Compound; Space group; Method; Remark; Result
CoPd2ZrO6; Pmc21; r2SCAN+U; the magnetic order is undecided; magnetic moment 0.30 Bohr magnetons per atom
AuHfTiO5; Pbcn, orthorhombic; HSE; -; computed band gap 2.79 eV